Lu2TaPO8 (space group Cm)
functional: DFT-PBE
average first-shell bond length around the Lu site: 2.341 Å